First-principles data

* rhombohedral CaIn<sub>2</sub>HfO<sub>6</sub> in R3, (10-14) surface plane, O-terminated, with O and O beneath, from the bulk band edges: DFT-HSE06 electron affinity χ 3.9 eV
* TlCdBr3 in Pnma, (101) surface, ending in Br over Tl, from the bulk band edges: r2SCAN+rVV10 electron affinity χ 3.5 eV
* monoclinic CuPt<sub>2</sub>S<sub>4</sub> in P2/m, (001) surface plane, terminated by half a layer of Pt, with Cu beneath, from the bulk band edges: DFT-r2SCAN electron affinity χ 4.8 eV
* monoclinic Ag<sub>2</sub>HgGeTeS<sub>3</sub> in Cm, (110) surface plane, terminated by half a layer of Hg, with S beneath, from the bulk band edges: DFT-HSE06 electron affinity χ 4.8 eV
* monoclinic C<sub>5</sub>H<sub>8</sub>O<sub>5</sub>Zn in P2<sub>1</sub>/c, (100) surface plane, H-terminated, with H beneath, from the bulk band edges: r2SCAN+rVV10 electron affinity χ 1.5 eV
* LiTiO(PO4) in Pnma, (010) surface, ending in half a plane of Li over O, from the bulk band edges: DFT-r2SCAN electron affinity χ 3.3 eV
* Cu2Al2Te3Se in C2, (110) surface, ending in Cu over Te, from the bulk band edges: DFT-HSE06 electron affinity χ 3.4 eV
* beta-ZnP<sub>2</sub>O<sub>6</sub>, (100) surface plane, O-terminated, with O, half a layer of O and P beneath, from the bulk band edges: DFT-r2SCAN electron affinity χ 5.0 eV
* CaCoN3 in C2/m, (001) surface, ending in N over N, from the bulk band edges: DFT-HSE06 electron affinity χ 3.2 eV
* orthorhombic SrLaCuSe<sub>3</sub> in Cmcm, (001) surface plane, terminated by half a layer of SrCuSe, with Se beneath, from the bulk band edges: r2SCAN+rVV10 electron affinity χ 3.7 eV
* glaserite-type Cs<sub>3</sub>NaMo<sub>2</sub>O<sub>8</sub>, (01-11) surface plane, terminated by half a layer of Cs, with O beneath, from the bulk band edges: DFT-HSE06 electron affinity χ 0.2 eV
* V2O5 in C2/m, (311) surface, ending in half a plane of O over V, half a plane of O and O, from the bulk band edges: r2SCAN+rVV10 electron affinity χ 6.6 eV [expt.: V2O5 (Pmmn): electron affinity 6.46 eV]
* AgCuAl2Te4 in I-4, (110) surface, ending in Te over CuAlTe, from the bulk band edges: DFT-HSE06 electron affinity χ 3.4 eV
* monoclinic NaGa(NH<sub>2</sub>)<sub>4</sub> in P2<sub>1</sub>/c, (010) surface plane, terminated by 2 H (out of N<sub>6</sub>H<sub>4</sub>), with N (out of NaGaNH<sub>2</sub>), 2 H, H, NaGaH<sub>2</sub> (out of NaGaNH<sub>2</sub>), H, N<sub>6</sub>H<sub>2</sub> (out of N<sub>6</sub>H<sub>4</sub>), H and NaGaNH<sub>2</sub> beneath, from the bulk band edges: r2SCAN+rVV10 electron affinity χ 2.3 eV
* ZrCoBi in F-43m, (111) surface, ending in Zr over Co, from the bulk band edges: DFT-r2SCAN electron affinity χ 2.6 eV
* rhombohedral Ba<sub>3</sub>In(BO<sub>3</sub>)<sub>3</sub> in R-3, (11-20) surface plane, terminated by half a layer of Ba<sub>2</sub>O<sub>2</sub>, with Ba beneath, from the bulk band edges: DFT-r2SCAN electron affinity χ -0.6 eV
* SnHgAg2SeS3 in Cm, #8, (110)-oriented surface, outermost layer half a layer of Hg, subsurface S, from the bulk band edges: r2SCAN+rVV10 electron affinity χ 5.4 eV
* beta-Rb<sub>2</sub>C<sub>2</sub>O<sub>4</sub>, (010) surface plane, RbO-terminated, with C beneath, from the bulk band edges: DFT-HSE06 electron affinity χ 1.3 eV
* Ba2ZrF8 in Pnma, (100) surface, ending in Ba over 2 F, from the bulk band edges: DFT-HSE06 electron affinity χ 0.4 eV
* tetragonal SrZnAsF in P4/nmm, (101) surface plane, Sr-terminated, with ZnF beneath, from the bulk band edges: DFT-r2SCAN electron affinity χ 1.6 eV
* tetragonal Cd<sub>2</sub>SnSiP<sub>4</sub> in I-4, (110) surface plane, P-terminated, with CdSn beneath, from the bulk band edges: DFT-HSE06 electron affinity χ 3.7 eV
* LiCaUF8 in I-4, No. 82, (110)-oriented surface, top layer F, then Ca, from the bulk band edges: DFT-HSE06 electron affinity χ 5.5 eV
* CaZrTeO6 in P-31c, (0001) surface, ending in half a plane of Ca over 3 O, from the bulk band edges: DFT-r2SCAN electron affinity χ 2.4 eV
* tetragonal Ag<sub>2</sub>Cu<sub>2</sub>O<sub>3</sub> in I4<sub>1</sub>/amd, (101) surface plane, O-terminated, with Ag<sub>3</sub>Cu beneath, from the bulk band edges: DFT-r2SCAN electron affinity χ 4.1 eV
* Sr6Mg7H26 in C2/m, (001) surface, ending in 2 H over 2 Mg, from the bulk band edges: DFT-r2SCAN electron affinity χ 2.0 eV
* AgGeNbO5 in C2/c, (110) surface, ending in O over AgGeO, from the bulk band edges: DFT-HSE06 electron affinity χ 4.0 eV
* cubic perovskite CsHgF<sub>3</sub>, (210) surface plane, terminated by half a layer of CsF, with HgF<sub>2</sub> beneath, from the bulk band edges: DFT-HSE06 electron affinity χ 4.0 eV
* cubic Ga<sub>8</sub>BiAs<sub>7</sub> in F-43m, (100) surface plane, terminated by half a layer of Ga, with BiAs<sub>3</sub>, 4 Ga and 4 As beneath, from the bulk band edges: DFT-r2SCAN electron affinity χ 4.0 eV
* monoclinic IrF<sub>5</sub> in C2/c, (100) surface plane, F-terminated, with F and IrF beneath, from the bulk band edges: r2SCAN+rVV10 electron affinity χ 8.2 eV
* tetragonal Al<sub>2</sub>BiAs in I-42d, (101) surface plane, terminated by half a layer of Bi, with Al beneath, from the bulk band edges: DFT-HSE06 electron affinity χ 3.5 eV
* monoclinic AgHfO(PO<sub>4</sub>) in C2/c, (11-1) surface plane, O-terminated, with Hf beneath, from the bulk band edges: DFT-r2SCAN electron affinity χ 3.4 eV
* tetragonal Cu<sub>2</sub>MgSiS<sub>4</sub> in I-42m, (001) surface plane, terminated by half a layer of Cu, with 2 S beneath, from the bulk band edges: DFT-HSE06 electron affinity χ 2.6 eV